Calculated properties

MgLa3Ru (space group Pm-3m) by rSCAN -> average volume per atom 34.0 A^3/atom
RuAu7 (space group I4/mmm, #139) by HSE12s -> average volume per atom 17.4 A^3/atom
BiAs5Se6Te3 (space group P3m1) by r2SCAN+D3(BJ) -> average volume per atom 25.4 A^3/atom
Mg5Zr4 (space group I4/mmm, #139), -1% isotropic strain within the (110) plane by r2SCAN+D3(BJ) -> average volume per atom 22.0 A^3/atom